## atomic I adsorbed on Si-terminated Mo3Si(110) precovered with 14.8 F per nm², 1.35 nm² cell
rev-vdW-DF2 results
remark: the surface itself rearranges; the layer has a lower arrangement that the search missed; may include a further rebuilding of the surface
net Bader charge on the adsorbate: -0.15 e
work function change on adsorption: -0.26 eV
highest harmonic wavenumber of the adsorbate: 124 cm-1